Computed values

Calculations on the gas-phase reaction Mo(N(CH3)2)4 + cyclo[CH2SiH2CH2SiH2] → Mo(CH2SiH2CH2SiH2N(CH3)2)(N(CH3)2)3 (second reactant: a molecular model of a carbosilane ring of two Si; surface modeled: a low-k organosilicate) with r2SCAN-D4//ωB97X-D3(BJ) (remark: not checked against measurements; another of the model's groups binds in the highest saddle, which may lie too low) yield an activation enthalpy ΔH‡ at 298 K for the singlet pathway from isolated reactants of 50.6 kJ mol⁻¹.

With a collision-limit estimate on PBE0-D3(BJ), we obtain for the gas-phase reaction ScCp2(NHMe) → ScCp2 + NHMe (remark: not checked against measurements) an upper-bound log10 k(p→∞) at 200 °C, with k in s⁻¹ of -17.5, an upper-bound log10 k(p→∞) at 300 °C, with k in s⁻¹ of -11.0 and an upper-bound log10 k(p→∞) at 400 °C, with k in s⁻¹ of -6.5.

With r2SCAN meta-GGA, we obtain for the H-vacancy pair (H(i)–Vac(Si)) in beta-Si3N4 (q = -3, point group Cs) a hydrogen–nitrogen bond distance in the defect center of 1.028 Å, a H···A distance (A = nearest acceptor faced by the defect H, here N) of 2.195 Å and a net integrated spin magnetization of 0 μB.

Calculations on interstitial Si in C (Fd-3m) (charge -1, 1 unpaired electron, no free-carrier scattering, 1e20 defects/cm³, 300 K, relaxation-time approximation) with HSE06 (partly with r2SCAN force constants) + T-matrix and Boltzmann transport (remark: the same calculation in r2SCAN missed its lab check on dopants that give free carriers; leaves out scattering by the defect's spin or reorientation; from a small supercell, whose images affect the defect strongly) yield a frequency below which phonons contribute 50% of κL of 4.8 THz and a phonon mean free path at 50% cumulative thermal conductivity of 2100 nm.

With ωB97M-V//r2SCAN+rVV10, we obtain for the etch step (*Ge)2(*GeH)SiF + HF(g) + H2O(g) → (*Ge)2SiF2 + *GeH2 + H2O(g) (HF breaking the Si-Ge dimer bond, with H2O as the proton's relay; Ge in place of three of the site's Si neighbours) on Si(100)-(2×1) slab fully H-capped at the dimers, one H per dimer atom (1.18 nm² supercell) (remark: not checked against measurements) a total co-adsorption energy of the two molecules in the initial state, negative for binding of -0.76 eV, an energy of reaction between the separated reactants and the separated products of -1.48 eV, a reaction energy before product desorption, relative to the separated reactants of -1.72 eV and a desorption energy of the product molecule of 0.24 eV.

Calculations on C2H6 adsorbed on the Co/Si termination of CoSi(100) with rev-vdW-DF2 (remark: this method missed its lab check) yield an E_ads (negative if bound) of -0.37 eV and a formation energy relative to CH4(g) and H2(g) of 0.35 eV.

With r2SCAN+rVV10, we obtain for antipolar orthorhombic (Pbca) Hf0.5Zr0.5O2 with C on 3.12% of the cation sites (stress-free, one quasi-random Zr16Hf15CO64 cell) an ECN of O of 3.3 and an average bond length of O of 2.095 Å.

Calculations on Pca2₁ HfO2 with 6.25% Y on cation sites, compensated by vacancies on 1.56% of O sites ((111) film, -2% biaxial strain, one Hf30Y2O63 SQS) with r2SCAN+rVV10 (remark: not checked against measurements) yield an orientationally averaged static dielectric constant, clamped cell of 20.1, an εzz^S (static, z along the film normal) of 21.1, a mean optical dielectric constant of 4.68, a static dielectric constant for E ∥ a (long axis), clamped cell of 17.8, an ε22^S (static) of 21.1 and an εcc(0) at fixed strain, c being the polar axis of 21.4.

Calculations on the gas-phase dissociation ZnHMe → ZnMe + H with ωB97M-V//ωB97X-D3(BJ) (remark: not checked against measurements) yield a bond dissociation energy D_0 of 3.41 eV.

Calculations on the F-C pair (F(i)–C(O)) in α-quartz SiO2 (P3221) (charge -1, atom: F with 1 C at 1.46 Å, part of the defect) with PBEsol ΔSCF on r2SCAN geometries (remark: such values missed their lab check, which had only other elements) yield a F 1s core-level binding energy shift relative to substitutional F on the O site in charge state +1 of -6.14 eV.

With r2SCAN meta-GGA, we obtain for an O atom (neighbours Ga at 1.86 Å (which has 4 O), Ga at 1.88 Å (4 O), In at 2.08 Å (5 O); 1.87 Å from the defect) at an O vacancy (charge +2; the missing O was bonded to 3 In and 1 Ga; nearest metals Ga at 2.1 Å, In at 2.4 Å, In at 2.6 Å, Ga at 3.2 Å and In at 3.3 Å) in amorphous InGaO_x (In/Ga = 2/1) (remark: such values missed their lab check; a learned potential made the glass) a NQCC C_Q for ¹⁷O of 5.99 MHz and an electric field gradient asymmetry parameter of 0.14.

Calculations on Hf0.5Zr0.5O2 in the tetragonal P42/nmc structure with Ba replacing 6.25% of the cations, charge-balanced by vacancies on 3.12% of the O sites (in-plane lattice fixed to the polar phase's (111) plane at -2% biaxial strain, most stable orientation of this phase, one Hf15Zr15Ba2O62 special quasirandom structure) with r2SCAN meta-GGA (remark: the same calculation in r2SCAN+rVV10 missed its lab check; the tetragonal cell is distorted, and is tetragonal only on average) yield an orientationally averaged static dielectric constant, clamped cell of 26.1, a static εzz at fixed strain, z along the film normal and the fourfold axis at about 55° to z of 26.4, a smallest eigenvalue of the static εr tensor at zero strain change of 24.4, an intermediate principal component of the static permittivity tensor (clamped) of 26.5 and a maximum principal value of the clamped static dielectric tensor (constant strain) of 27.5.

With r2SCAN+rVV10, we obtain for one Ar atom in H-free amorphous silicon oxycarbide with 9 at.% C (Si42C10O64 model) (TS geometry, bottleneck site of one supercell, within a ring formed by 12 Si, 1 C and 11 O atoms, centred 2.79 Å from the closest atom of the undistorted network, shortest contact Ar···O = 2.88 Å) (remark: the glass is a bond-switching model; the top is approximate, as no saddle converged) a rigid-host harmonic ω_max of the guest of 140 cm⁻¹ and a rigid-host harmonic frequency ω of guest mode 2 (in descending order of frequency) of 70 cm⁻¹.

Calculations on the bond-breaking step that turns adsorbed HN(CH3)2 into adsorbed N(CH3)2 plus hydrogen adatom on N/Ti-terminated TiN(100) with rev-vdW-DF2 (remark: not checked against measurements) yield a reaction energy E_rxn, non-interacting separate adsorbates of 0.65 eV.

Calculations on gaseous ReCl4 with ωB97M-V//PBE0-D3(BJ) (remark: a ground state's spin is unsure) yield an energy of the doublet relative to the quartet of 18.1 kJ/mol.

Calculations on SiH3(NMe2) adsorbed on amorphous Si2N2O with 1.7 NH2, 3.4 OH and 3.4 NH per nm² (molecular adsorption, coverage 0.85 nm⁻²) with rev-vdW-DF2//r2SCAN+rVV10 (remark: not checked against measurements; one small patch, and a learned potential made the glass; the surface is metastable, as it has a lower form) yield an adsorption energy E_ads (negative = exothermic) of -0.55 eV.

Calculations on the aqueous conversion of [Fe(C2H3O2)(OH)(H2O)4]⁺ (octahedral, sextet, ligand bound by 1 carboxyl O) to [Fe(C2H3O2)(OH)(H2O)3]⁺ (octahedral, sextet, ligand bound by 2 carboxyl O) (balanced by liquid water; ligand, in any protonation state: acetate) with ωB97M-V/SMD//B3LYP-D4 with 12 explicit outer waters and a learned potential's vibrations (remark: not checked against measurements; unsure by about 10 kJ/mol) yield a Gibbs energy change under standard-state conditions at 25 °C of 6.0 kJ mol⁻¹.

Calculations on the initial uptake of AsH3 with no inhibitor on bare Si(100), with buckled dimers (p(2×2)) versus methylated amorphous SiO2 (a model of SiOCH), with 2.8 Si-CH3 and 1.4 OH per nm² (precursor pressure of 10 Pa) with transition-state theory on r2SCAN+rVV10 (no better than guessing on published processes) (remark: this method missed its lab check on sticking probabilities; first steps on ideal surfaces, not a film's selectivity; one patch of a glass that a learned potential made; the limits are for a further step that takes 1 s or no time; the slab may have a lower form; this approach missed its lab check on selectivity) yield a lower limit of log₁₀[r_uptake(bare Si)/r_uptake(SiOCH)] at 600 °C of 13.8 and an upper limit of log10 selectivity (ratio of uptake rates) for bare Si over SiOCH at 600 °C of 16.3.

With r2SCAN+rVV10, we obtain for the etch step *Ti + *OH + HF(g) + NH3(g) → *Ti-F + H2O(g) + NH3(g) (HF turning OH into H2O, with NH3 as the proton's relay) on hydroxylated anatase TiO2(001) with 4.7 μ1-OH per nm² (1.28 nm² supercell) (remark: the saddle covers only a later part of the step) a vibrational zero-point correction to ΔE‡, relative to the first structure on the path of -0.08 eV and a ZPVE correction to the saddle-point energy relative to isolated reactants of 0.13 eV.

Calculations on the aqueous cleavage of the Si-Si bond of Si(SiH3)(PH2)(OH)-SiH3 (a cluster model of silicon with phosphorus) by HF2⁻ (3 added explicit waters, c(etchant) = 1 mol/L, along the associative path) with ωB97M-V/SMD//B3LYP-D4 (remark: this method missed its lab check) yield a G_rel of the reactant complex (RC) at 25 °C, with the infinitely separated reactants set to zero of 20.2 kJ mol⁻¹, a ΔG(separated reactants → TS1) for Si-F formation with 2 H transfers at 25 °C of 49.6 kJ mol⁻¹, a Gibbs free energy of the intermediate (adduct) relative to the separated reactants at 25 °C of 36.2 kJ mol⁻¹, a Gibbs free energy of TS2 (Si–Si cleavage with 3 H transfers) relative to the separated reactants at 25 °C of 72.2 kJ mol⁻¹ and a Gibbs free energy of the product complex relative to the separated reactants at 25 °C of -101.7 kJ mol⁻¹.

Calculations on a Br interstitial defect (Br(i)) in Al2Cu (I4/mcm) (p(HBr) = p(H2) = 1 bar, assuming no compound formation) with r2SCAN meta-GGA (remark: not checked against measurements; the small cell strains the interstitial, raising its energy) yield a base-10 logarithm of the solid solubility of bromine at 100 °C in atoms per matrix atom of -47.6, a base-10 logarithm of the solid solubility of bromine at 400 °C in atoms per matrix atom of -28.9 and a base-10 logarithm of the solid solubility of bromine at 800 °C in atoms per matrix atom of -20.1.

Calculations on PdZrGe (Pnma) (r2SCAN-relaxed structure, b < a < c) with r2SCAN meta-GGA (remark: its Fermi surface is small, so slight doping could change this greatly) yield a product of bulk resistivity and electron mean free path for current along a, with constant mean free path of 224 ×10⁻¹⁶ Ω m², a (ρ₀λ)_b, constant mean free path of 129 ×10⁻¹⁶ Ω m², a resistivity–mean free path product for transport along c, constant-λ approximation of 227 ×10⁻¹⁶ Ω m² and a ρ0λ from the directionally averaged conductivity in the constant-mean-free-path approximation of 180 ×10⁻¹⁶ Ω m².

With binary-encounter-Bethe (BEB) theory on Hartree-Fock orbitals with an ωB97M-V threshold, we obtain for gaseous Ni(acac)2 (name: bis(acetylacetonato)nickel) (remark: not checked against measurements; its ionization threshold is unsure; Hartree-Fock's electronic state may differ from DFT's; a ground state's spin is unsure; spin-contaminated) a total EI cross section (10 eV) of 0.498 Å², a total EI cross section (12 eV) of 1.25 Å², a total EI cross section (15 eV) of 2.98 Å², a total EI cross section (20 eV) of 8.16 Å², a total EI cross section (30 eV) of 17.0 Å² and a total EI cross section (50 eV) of 25.7 Å².

With LC-ωPBE-D3(BJ)/SMD//B3LYP-D4, we obtain for the aqueous cleavage of the Si-C bond of Si(OH)3-CH2NH2 (a cluster model of a low-k film, as made or after a plasma) by HF2⁻ (3 added explicit waters, c(etchant) = 1 mol/L, along the associative path) (remark: this method missed its lab check) a G_rel of the reactant complex (RC) at 25 °C, with the infinitely separated reactants set to zero of -19.0 kJ mol⁻¹, an activation free energy from the separated reactants to the first transition state (Si–F bond formation) at 25 °C of 10.3 kJ mol⁻¹, a Gibbs free energy of the intermediate (adduct) relative to the separated reactants at 25 °C of -3.6 kJ mol⁻¹, a Gibbs energy at 25 °C of the second transition state, where the Si–C bond is cleaved and hydrogen is transferred, referenced to infinitely separated reactants of 101.4 kJ mol⁻¹ and a Gibbs free energy of the product complex relative to the separated reactants at 25 °C of -116.9 kJ mol⁻¹.

With LAK on r2SCAN geometries, we obtain for an In atom (bonded to 5 O; 3.25 Å from the defect) at interstitial H (charge +1; as a hydroxyl; nearest metals In at 2.6 Å, In at 2.6 Å, In at 2.7 Å, In at 3.1 Å and In at 3.3 Å) in amorphous In2O3 (remark: such values missed their lab check, which had only other elements; a learned potential made the glass) a ¹¹⁵In NQCC (C_Q) of -113 MHz.

Calculations on the reaction BuPO3H2 → O2P(OH)Bu* + H* (by O-H scission; BuPO3H2 = butylphosphonic acid) on hydroxylated monoclinic ZrO2(-111), with 4.5 bridging OH per nm² (1.33 nm² cell) with r2SCAN+rVV10 (remark: this method missed its lab check on barriers; a lower path may exist; includes a rearrangement of the surface) yield a reaction barrier from the adsorbed state of 0.01 eV.

Calculations on the reaction HfCp(NMe2)3 → Hf(C5H5)(NMe2)2* + NMe2* (HfCp(NMe2)3 = (cyclopentadienyl)tris(dimethylamido)hafnium) at a full inhibitor layer of pyridine (bound by pyridine → C5H4N* + ½ H2; 4.7 per nm²) on pristine Cu(111) (surface cell area 1.48 nm²) with optB88-vdW//r2SCAN+rVV10 (remark: not checked against measurements; a surface atom is drawn up, over an unknown barrier; from a constrained structure, not a true saddle) yield an ETS relative to the separated reactants of 2.53 eV, a reaction barrier from the adsorbed state of 3.35 eV and a TS energy on the inhibited surface relative to that on the uninhibited surface, each at its best site of 2.92 eV.

Calculations on the formation of MoHI(CO)5 from Mo(CO)5 and HI by gas-phase oxidative addition with CCSD(T)//ωB97X-D3(BJ) (remark: the same calculation in ωB97M-V missed its lab check on activation energies; part of the path wasn't followed, so the barrier may be higher; one step's saddle wasn't found in DFT; its basis overbinds saddles with such heavy atoms, so the barrier is probably too low) yield a TS enthalpy at 298 K relative to separated reactants (singlet pathway, step 2 of 2) of -81.3 kJ mol⁻¹.

Calculations on the gas-phase dissociation Hf(OtBu)3⁻ → Hf(OtBu)2⁻ + OtBu with ωB97M-V//ωB97X-D3(BJ) (remark: not checked against measurements) yield a 0 K dissociation energy of 5.12 eV.

Calculations on the aqueous half-reaction [Sn(C6H4O2)(OH)2(H2O)2] + 2 e⁻ ⇌ [Sn(C6H4O2)(OH)2]²⁻ + 2 H2O (ligand, in any protonation state: catecholate) with r2SCAN-D4/SMD//B3LYP-D4 with 12 explicit outer waters (remark: the method's mean absolute error on like measurements is 0.30 V) yield a standard electrode potential vs SHE of -0.50 V.

Calculations on the surface reaction Mo(CH2CHCHCH2)2_ads → Mo(CH2CHCHCH2)(CH2CHCHCH)_ads + H_ads on single-crystal Mo(110) with optB88-vdW//rev-vdW-DF2 (remark: the same calculation in rev-vdW-DF2 missed its lab check; the barrier may be far too high, as the path may not begin at the reactant's lowest pose) yield an intrinsic activation energy of the surface step, from the adsorbed reactant of 0.95 eV.

With ωB97M-V//ωB97X-D3(BJ), we obtain for the gas-phase dissociative ionization e⁻ + AsH2Et → AsHEt⁺ + H + 2 e⁻ (remark: not checked against measurements) a thermodynamic threshold energy at 0 K of 10.95 eV.